Relaxed structures from a DFT study of Hf on Al's site next to Mg on Al's site in AlN (P63mc)

They can include metastable forms and reference structures, such as a clean host or a free molecule. Learned potentials proposed many of the starting structures, and made any amorphous part.

A periodic cell (Al148HfMgN150), relaxed in HSEsol:
300
Lattice="15.4668 0 0 -7.7334 13.3947 0 0 0 14.8366" pbc="T T T"
Al -0.002 1.784 0
Al 3.092 1.786 -0.001
Al 6.186 1.787 -0.001
Al 9.279 1.786 0.001
Al -1.548 4.461 -0.001
Al 1.546 4.462 0.001
Al 4.64 4.465 -0.001
Al 7.732 4.465 0.001
Al 10.825 4.464 0
Al -3.098 7.142 0.003
Al 0 7.147 0.015
Al 6.186 7.144 0.001
Al 9.278 7.144 0
Al -4.645 9.825 -0.001
Al -1.545 9.823 0.015
Al 1.544 9.822 0.035
Al -6.19 12.502 0
Al -3.098 12.504 0.001
Al 6.185 12.502 0
N -0.001 1.784 1.889
N 3.09 1.785 1.887
N 6.183 1.789 1.887
N 9.279 1.787 1.89
N 12.375 1.787 1.884
N -1.548 4.457 1.885
N 1.545 4.457 1.887
N 4.64 4.462 1.887
N 7.732 4.465 1.89
N 10.825 4.464 1.889
N -3.1 7.141 1.89
N -0.003 7.141 1.909
N 3.098 7.131 1.874
N 6.186 7.144 1.89
N 9.278 7.144 1.889
N -4.649 9.827 1.885
N -1.552 9.823 1.909
N 1.541 9.82 1.939
N 4.651 9.829 1.874
N 7.734 9.825 1.884
N -6.19 12.503 1.889
N -3.101 12.506 1.887
N -0.01 12.513 1.874
N 3.104 12.51 1.874
N 6.188 12.503 1.889
Al 1.545 0.893 2.47
Al 4.638 0.897 2.469
Al 7.73 0.898 2.475
Al 10.828 0.894 2.472
Al 13.918 0.892 2.471
Al -0.001 3.568 2.47
Al 3.095 3.57 2.469
Al 6.186 3.572 2.472
Al 9.278 3.571 2.473
Al 12.37 3.568 2.469
Al -1.558 6.239 2.464
Al 1.558 6.244 2.462
Al 4.641 6.247 2.476
Al 10.821 6.248 2.474
Al 7.731 6.251 2.473
Al -3.11 8.928 2.464
Al -0.015 8.922 2.529
Al 3.121 8.916 2.479
Al 6.188 8.932 2.472
Al 9.274 8.93 2.469
Al -4.645 11.611 2.47
Al -1.548 11.623 2.462
Al 1.547 11.641 2.479
Al 4.638 11.608 2.471
Al 7.731 11.609 2.471
N 3.227 8.854 4.32
N 1.547 11.764 4.32
N 1.546 0.893 4.361
N 4.635 0.901 4.359
N 7.717 0.923 4.365
N 10.84 0.923 4.359
N 13.922 0.894 4.362
N 0 3.566 4.363
N 3.097 3.564 4.359
N 6.187 3.573 4.362
N 9.278 3.576 4.363
N 12.367 3.568 4.358
N -1.577 6.212 4.35
N 1.562 6.231 4.351
N 4.657 6.223 4.365
N 7.735 6.248 4.363
N 10.82 6.248 4.365
N -3.143 8.924 4.35
N -0.118 8.863 4.433
N 6.218 8.928 4.359
N 9.273 8.928 4.358
N -4.646 11.613 4.363
N -1.557 11.633 4.351
N 4.642 11.611 4.363
N 7.734 11.611 4.362
Al 0 1.781 4.944
Al 3.09 1.785 4.943
Al 6.179 1.795 4.945
Al 9.28 1.788 4.939
Al 12.377 1.79 4.944
Al -1.556 4.441 4.941
Al 1.553 4.45 4.939
Al 4.643 4.455 4.945
Al 7.732 4.465 4.942
Al 10.824 4.462 4.942
Al -3.1 7.141 4.933
Al -0.016 7.073 4.884
Al 3.116 7.135 4.933
Al 6.188 7.144 4.939
Al 9.276 7.145 4.942
Al -4.666 9.828 4.941
Al -1.617 9.846 4.884
Al 4.664 9.811 4.934
Al 7.738 9.826 4.944
Mg 1.601 9.855 4.857
Al -6.192 12.505 4.944
Al -3.104 12.516 4.939
Al 0.003 12.527 4.933
Al 3.094 12.529 4.934
Al 6.184 12.501 4.943
N -0.001 1.779 6.835
N 3.088 1.784 6.834
N 6.181 1.791 6.839
N 9.28 1.79 6.836
N 12.377 1.786 6.836
N -1.559 4.427 6.834
N 1.559 4.426 6.832
N 4.641 4.459 6.839
N 7.733 4.466 6.835
N 10.827 4.465 6.836
N 0.004 6.972 6.789
N -3.087 7.149 6.836
N 3.094 7.137 6.841
N 6.189 7.143 6.836
N 9.28 7.145 6.836
N -4.68 9.832 6.834
N 4.677 9.828 6.835
N 7.735 9.827 6.836
N -1.694 9.914 6.789
N -6.194 12.506 6.835
N -3.122 12.533 6.832
N -0.007 12.507 6.841
N 3.116 12.532 6.835
N 6.191 12.505 6.835
N 1.664 9.891 6.92
Hf -0.01 8.925 7.307
Al 1.544 0.892 7.418
Al 4.631 0.91 7.421
Al 7.732 0.904 7.417
Al 10.833 0.907 7.419
Al 13.919 0.891 7.417
Al 0 3.557 7.417
Al 3.103 3.557 7.421
Al 6.189 3.574 7.42
Al 9.278 3.574 7.416
Al 12.363 3.558 7.422
Al -1.578 6.187 7.419
Al 1.585 6.188 7.419
Al 4.648 6.245 7.417
Al 7.733 6.249 7.416
Al 10.821 6.249 7.415
Al -3.165 8.936 7.419
Al 3.159 8.928 7.428
Al 6.201 8.929 7.419
Al 9.262 8.929 7.422
Al -4.654 11.618 7.417
Al 4.646 11.613 7.413
Al 7.73 11.611 7.417
Al -1.583 11.675 7.419
Al 1.577 11.668 7.428
N 1.546 0.894 9.309
N 4.638 0.897 9.312
N 7.731 0.897 9.309
N 10.827 0.9 9.311
N 13.919 0.894 9.309
N -0.001 3.572 9.309
N 3.095 3.57 9.312
N 6.188 3.574 9.31
N 9.28 3.575 9.307
N 12.371 3.573 9.312
N -1.549 6.246 9.307
N 1.547 6.247 9.309
N 4.642 6.248 9.309
N 7.735 6.25 9.307
N 10.828 6.252 9.306
N -3.099 8.932 9.308
N 3.11 8.922 9.323
N 6.192 8.928 9.311
N 9.279 8.929 9.312
N -4.641 11.61 9.309
N -1.551 11.613 9.31
N 1.548 11.628 9.323
N 4.639 11.609 9.31
N 7.733 11.609 9.309
N -0.011 8.924 9.361
Al -0.001 1.784 9.891
Al 3.091 1.786 9.895
Al 6.186 1.79 9.892
Al 9.279 1.79 9.891
Al 12.374 1.787 9.894
Al -1.549 4.456 9.897
Al 1.548 4.457 9.897
Al 4.642 4.464 9.892
Al 7.734 4.466 9.891
Al 10.824 4.465 9.892
Al -3.097 7.143 9.895
Al -0.001 7.113 9.921
Al 3.1 7.14 9.899
Al 6.189 7.143 9.891
Al 9.278 7.143 9.892
Al -4.649 9.826 9.897
Al -1.575 9.839 9.921
Al 1.574 9.84 9.895
Al 4.651 9.825 9.898
Al 7.733 9.824 9.894
Al -6.19 12.503 9.891
Al -3.101 12.509 9.897
Al -0.001 12.51 9.899
Al 3.099 12.511 9.898
Al 6.187 12.503 9.889
N -0.001 1.786 11.78
N 3.092 1.786 11.783
N 6.185 1.787 11.781
N 9.279 1.788 11.779
N 12.374 1.787 11.782
N -1.547 4.466 11.784
N 1.546 4.465 11.784
N 4.639 4.464 11.781
N 7.733 4.466 11.78
N 10.826 4.466 11.781
N -3.092 7.146 11.784
N -0.001 7.14 11.796
N 3.091 7.142 11.788
N 6.187 7.143 11.779
N 9.28 7.144 11.781
N -4.64 9.823 11.785
N -1.551 9.825 11.796
N 1.548 9.825 11.782
N 4.641 9.823 11.786
N 7.734 9.824 11.782
N -6.188 12.502 11.78
N -3.095 12.502 11.784
N -0.003 12.502 11.788
N 3.094 12.504 11.786
N 6.188 12.503 11.778
Al 1.545 0.893 12.365
Al 4.639 0.895 12.365
Al 7.733 0.897 12.364
Al 10.826 0.896 12.364
Al 13.92 0.893 12.364
Al -0.001 3.57 12.366
Al 3.094 3.572 12.365
Al 6.187 3.573 12.364
Al 9.279 3.573 12.365
Al 12.371 3.572 12.365
Al -1.55 6.249 12.377
Al 1.548 6.247 12.376
Al 4.642 6.25 12.364
Al 7.733 6.251 12.365
Al 10.825 6.251 12.365
Al -3.097 8.929 12.377
Al 0.004 8.933 12.374
Al 3.093 8.932 12.372
Al 6.188 8.929 12.364
Al 9.278 8.929 12.365
Al -4.643 11.611 12.366
Al -1.55 11.613 12.376
Al 1.547 11.609 12.372
Al 4.642 11.611 12.364
Al 7.732 11.61 12.364
N 7.732 0.897 14.25
N 10.825 0.896 14.25
N 4.642 6.25 14.249
N 6.188 8.928 14.25
N 4.642 11.611 14.247
N 1.545 0.893 14.253
N 4.639 0.894 14.253
N 13.92 0.893 14.252
N -0.001 3.57 14.253
N 3.093 3.572 14.253
N 6.186 3.573 14.252
N 9.279 3.573 14.253
N 12.371 3.573 14.252
N 1.543 6.25 14.261
N -1.547 6.252 14.264
N 7.733 6.251 14.253
N 10.825 6.251 14.253
N -3.094 8.93 14.264
N 0.001 8.931 14.265
N 3.088 8.932 14.261
N 9.279 8.929 14.252
N -4.643 11.61 14.253
N -1.551 11.607 14.261
N 1.546 11.604 14.262
N 7.732 11.61 14.252
Al 12.372 1.785 14.834
Al 3.096 7.142 14.834
Al 4.642 9.826 14.832
Al 7.731 9.824 14.834
Al -0.001 12.506 14.834
Al 3.097 12.504 14.832

A periodic cell (Al148HfMgN150, charge -1, net moment 1 μB), relaxed in HSEsol:
300
Lattice="15.4668 0 0 -7.7334 13.3947 0 0 0 14.8366" pbc="T T T"
Al 0 1.786 0.001
Al 3.091 1.786 0
Al 6.185 1.783 0.002
Al -1.545 4.461 0.001
Al 1.545 4.464 0.001
Al 4.635 4.462 0.001
Al 7.728 4.464 0.002
Al 10.828 4.463 0.007
Al -3.09 7.141 0.003
Al 0.003 7.144 0.001
Al 3.089 7.144 0.002
Al 6.183 7.14 0.002
Al -4.641 9.827 0.003
Al -1.545 9.825 0.001
Al 1.546 9.823 0
Al 7.731 9.825 0.007
Al -6.189 12.506 0.001
Al -3.092 12.505 0.001
Al 0 12.502 0
Al 3.092 12.501 0
N 0 1.786 1.89
N 3.091 1.786 1.89
N 6.186 1.782 1.888
N 9.279 1.78 1.884
N 12.372 1.783 1.886
N -1.544 4.46 1.887
N 1.545 4.464 1.89
N 4.634 4.462 1.886
N 7.73 4.466 1.893
N 10.829 4.463 1.894
N -3.093 7.142 1.893
N 0.002 7.145 1.888
N 3.089 7.146 1.888
N 6.185 7.141 1.893
N 9.275 7.141 1.889
N -4.642 9.825 1.893
N -1.542 9.826 1.888
N 1.547 9.824 1.889
N 4.634 9.825 1.884
N 7.732 9.826 1.894
N -6.19 12.507 1.887
N -3.091 12.504 1.888
N 0.001 12.502 1.889
N 3.092 12.501 1.888
N 6.184 12.503 1.886
Al 1.546 0.894 2.476
Al 4.639 0.894 2.474
Al 7.732 0.893 2.474
Al 10.825 0.892 2.471
Al 13.919 0.893 2.471
Al 0 3.571 2.476
Al 3.092 3.572 2.476
Al 6.182 3.57 2.469
Al 9.277 3.567 2.464
Al 12.376 3.569 2.469
Al -1.543 6.248 2.465
Al 4.636 6.248 2.469
Al 1.546 6.25 2.474
Al 7.733 6.251 2.495
Al 10.821 6.252 2.474
Al -3.091 8.932 2.462
Al 0.002 8.93 2.471
Al 3.093 8.93 2.474
Al 6.181 8.93 2.464
Al 9.278 8.925 2.474
Al -4.641 11.614 2.465
Al -1.546 11.611 2.471
Al 1.546 11.609 2.473
Al 4.638 11.608 2.471
Al 7.732 11.613 2.469
N 6.174 3.565 4.348
N 9.282 3.559 4.34
N -1.538 6.246 4.348
N 4.627 6.244 4.348
N -3.086 8.935 4.345
N 6.176 8.939 4.34
N -4.64 11.62 4.348
N 1.546 0.895 4.365
N 4.636 0.892 4.36
N 7.732 0.892 4.362
N 10.828 0.891 4.358
N 13.921 0.894 4.359
N 0 3.571 4.365
N 3.089 3.57 4.364
N 12.383 3.566 4.353
N 1.544 6.248 4.36
N 10.829 6.249 4.367
N 7.736 6.253 4.397
N 0.003 8.928 4.358
N 3.091 8.93 4.362
N 9.279 8.933 4.367
N -1.547 11.613 4.358
N 1.546 11.609 4.362
N 4.638 11.611 4.358
N 7.733 11.621 4.353
Al -0.001 1.786 4.947
Al 3.093 1.787 4.949
Al 6.183 1.786 4.948
Al 9.28 1.784 4.948
Al 12.373 1.783 4.942
Al 10.824 4.447 4.92
Al -1.546 4.467 4.946
Al 1.547 4.465 4.949
Al 4.64 4.466 4.948
Al -3.079 7.148 4.922
Al 0 7.142 4.946
Al 3.091 7.141 4.948
Al -4.63 9.834 4.922
Al -1.541 9.827 4.937
Al 1.547 9.822 4.947
Al 4.638 9.825 4.948
Al 7.716 9.83 4.92
Al -6.185 12.502 4.946
Al -3.095 12.503 4.946
Al -0.001 12.503 4.947
Al 3.093 12.502 4.945
Al 6.184 12.504 4.942
Al 7.731 4.44 4.954
Al 6.163 7.155 4.954
Al 9.29 7.15 4.993
N 0 1.786 6.837
N 3.089 1.785 6.839
N 6.17 1.756 6.834
N 9.292 1.756 6.836
N 12.377 1.776 6.83
N 7.73 4.318 6.794
N 10.834 4.425 6.797
N -1.546 4.467 6.839
N 1.543 4.463 6.839
N 4.635 4.463 6.838
N 0 7.145 6.835
N 3.059 7.145 6.834
N -3.045 7.154 6.797
N 6.058 7.215 6.794
N -1.532 9.832 6.819
N 1.544 9.826 6.835
N 4.62 9.849 6.836
N 7.702 9.849 6.797
N -4.607 9.861 6.797
N -6.185 12.502 6.839
N -3.093 12.502 6.835
N 0.001 12.499 6.835
N 3.091 12.501 6.834
N 6.18 12.511 6.83
N 9.398 7.212 6.886
Al 10.898 6.217 7.327
Al 9.286 9.009 7.327
Al 1.546 0.893 7.421
Al 4.633 0.885 7.422
Al 7.731 0.891 7.415
Al 10.832 0.886 7.419
Al 13.921 0.894 7.418
Al 6.187 3.548 7.413
Al 9.274 3.55 7.407
Al -0.001 3.572 7.421
Al 3.094 3.573 7.421
Al 12.378 3.559 7.412
Al 1.536 6.25 7.422
Mg 7.688 6.225 7.384
Al -1.539 6.257 7.433
Al 4.619 6.264 7.413
Al -3.082 8.937 7.391
Al 0.001 8.93 7.416
Al 3.09 8.93 7.415
Al 6.164 8.936 7.407
Al -4.632 11.613 7.433
Al -1.546 11.61 7.416
Al 1.546 11.609 7.416
Al 4.635 11.617 7.419
Al 7.724 11.619 7.412
N 10.994 6.108 9.192
N 9.239 9.147 9.192
N 1.546 0.893 9.311
N 4.632 0.885 9.313
N 7.732 0.889 9.31
N 10.829 0.887 9.313
N 13.922 0.895 9.308
N 6.165 3.539 9.311
N 12.4 3.531 9.304
N 0 3.572 9.311
N 3.087 3.569 9.312
N 9.279 3.559 9.312
N 1.535 6.249 9.313
N 4.6 6.249 9.31
N -1.541 6.263 9.324
N 0.009 8.932 9.309
N 3.088 8.931 9.31
N 6.174 8.936 9.312
N -3.057 8.951 9.269
N -4.627 11.608 9.324
N -1.541 11.616 9.309
N 1.547 11.609 9.309
N 4.636 11.615 9.313
N 7.711 11.653 9.304
N 7.627 6.19 9.444
Hf 9.386 7.205 9.756
Al 0 1.787 9.89
Al 3.092 1.785 9.891
Al 6.178 1.771 9.892
Al 9.278 1.778 9.89
Al 12.38 1.769 9.895
Al 7.704 4.427 9.912
Al 10.856 4.398 9.88
Al -1.548 4.473 9.889
Al 1.545 4.465 9.891
Al 4.639 4.465 9.887
Al -0.003 7.147 9.897
Al 3.075 7.144 9.892
Al 6.139 7.138 9.912
Al -3.11 7.178 9.922
Al -4.619 9.792 9.922
Al -1.536 9.83 9.882
Al 1.547 9.825 9.89
Al 4.632 9.826 9.89
Al 7.689 9.882 9.88
Al -6.181 12.497 9.889
Al -3.092 12.498 9.897
Al 0.002 12.502 9.89
Al 3.09 12.5 9.893
Al 6.175 12.517 9.895
N -0.002 1.785 11.782
N 3.091 1.785 11.784
N 6.183 1.777 11.785
N 9.282 1.781 11.784
N 12.373 1.783 11.786
N 7.725 4.432 11.808
N -1.545 4.463 11.784
N 1.545 4.464 11.784
N 4.636 4.463 11.786
N 10.829 4.467 11.776
N -3.068 7.14 11.82
N 0.005 7.146 11.789
N 3.083 7.146 11.785
N 6.154 7.154 11.808
N -4.631 9.847 11.82
N -1.546 9.823 11.779
N 1.546 9.825 11.782
N 4.637 9.827 11.784
N 7.736 9.824 11.776
N -6.188 12.505 11.784
N -3.09 12.506 11.789
N 0.001 12.501 11.782
N 3.091 12.501 11.783
N 6.184 12.504 11.786
N 9.26 7.133 11.874
Al 1.545 0.894 12.362
Al 4.638 0.892 12.366
Al 7.732 0.892 12.363
Al 10.826 0.891 12.364
Al 13.921 0.894 12.367
Al 0 3.57 12.362
Al 3.091 3.571 12.363
Al 6.177 3.56 12.373
Al 9.281 3.57 12.369
Al 12.375 3.573 12.364
Al -1.534 6.246 12.375
Al 4.625 6.249 12.373
Al 7.701 6.233 12.354
Al 1.545 6.25 12.366
Al 10.839 6.258 12.383
Al -3.093 8.93 12.375
Al -0.001 8.931 12.363
Al 3.091 8.93 12.363
Al 6.185 8.933 12.369
Al 9.292 8.937 12.383
Al -4.638 11.623 12.375
Al -1.547 11.608 12.363
Al 1.545 11.608 12.364
Al 4.637 11.61 12.364
Al 7.734 11.61 12.364
N 1.544 0.895 14.253
N 4.637 0.894 14.256
N 7.732 0.892 14.253
N 10.826 0.891 14.253
N 13.92 0.894 14.256
N 0 3.569 14.253
N 3.089 3.57 14.253
N 6.179 3.566 14.262
N 9.282 3.57 14.261
N 12.374 3.57 14.255
N -1.539 6.246 14.266
N 1.546 6.249 14.256
N 4.63 6.248 14.262
N 7.717 6.242 14.259
N 10.831 6.245 14.271
N -3.091 8.931 14.267
N 0 8.931 14.254
N 3.091 8.93 14.253
N 6.186 8.933 14.261
N 9.277 8.937 14.271
N -4.641 11.618 14.266
N -1.546 11.609 14.254
N 1.546 11.609 14.254
N 4.638 11.61 14.253
N 7.732 11.611 14.255
Al 9.279 1.784 14.834
Al 12.372 1.785 14.835
Al 9.269 7.138 14.826
Al 4.637 9.824 14.834
Al 6.184 12.502 14.835
